{"compound": "monoclinic Fe3CoPdNi", "space_group": "Cm", "system": "(010) surface, 7.2 Å thick layer", "method": "PBEsol", "magnetization M [μ_B/atom]": 1.84}
{"compound": "orthorhombic In2GaPAs2", "space_group": "Imm2", "system": "(010) surface, 8.3 Å thick layer", "method": "PBE+D3", "remark": "doubtful: it includes the strain energy of another functional's geometry", "specific surface energy [J/m2]": 0.73}
{"compound": "orthorhombic AuGa", "space_group": "Pnma", "method": "PBEsol", "ΔHf [eV per atom]": -0.25}
{"compound": "tetragonal RuCo2NiSi8", "space_group": "P4/mmm", "system": "substitutional zinc on the cobalt site (Zn(Co)), 1 of 4 replaced", "method": "PBEsol", "average DOS within approximately ±0.4 eV of the Fermi level [states/eV per atom]": 0.287}
{"compound": "rhombohedral Zn2SnGeO6", "space_group": "R3", "system": "substitutional lithium on the zinc site (Li(Zn)) (3-fold site), 12.5% Li-doped", "method": "LDA", "net spin magnetisation per cell [Bohr magnetons]": 0.989, "largest local magnetic moment (spin contribution) [Bohr magnetons]": 0.040}
{"compound": "CoPt2CuAl8", "space_group": "Cmmm", "method": "AM05", "theoretical bandgap energy [eV]": 0.00}
{"compound": "trigonal NiAuSn2", "space_group": "P-3m1", "system": "(10-10) surface, 10.9 Å thick layer", "method": "PBE", "specific surface energy [J/m2]": 0.76}
{"compound": "monoclinic Pb3Sn3S3Te2Se", "space_group": "Cm", "system": "neutral vacancy on the sulfur sublattice (V(S)) (site 1 of 2), 36-site supercell, all Δμ = 0 relative to the elemental phases", "method": "PET-OMAD-S (machine-learned potential)", "E_f [eV]": 1.83}
{"compound": "orthorhombic MnFe3B2", "space_group": "Fmm2", "method": "LDA", "a [Å]": 4.027, "cell length b [Å]": 7.039, "c-axis length [Å]": 6.964, "density [g/cm³]": 8.213, "mean nearest-neighbour distance [Å]": 2.080, "minimum nearest-neighbour distance [Å]": 2.014}
{"compound": "monoclinic In2GaAl3Sb6", "space_group": "C2", "method": "HSE06@PBE", "theoretical bandgap energy [eV]": 0.92}
{"compound": "orthorhombic SbSI", "space_group": "Pnma", "system": "substitutional tellurium on the iodine site (Te(I)), 1 of 8 replaced", "method": "PET-OMat-S+D3(BJ) (machine-learned potential)", "ΔE_sub [eV]": 1.46}
{"compound": "monoclinic TaWMo2S5Se3", "space_group": "Pm", "method": "PET-OMAD-S (machine-learned potential)", "remark": "doubtful: it includes the strain energy of another functional's geometry", "ΔHf [eV per atom]": -0.89}